- decomposition of surface-bound CH₃CH to surface-bound CH₃C and hydrogen adatom on Ru(10-15): rev-vdW-DF2 (remark: not checked against measurements) energy of reaction with all species adsorbed separately -0.58 eV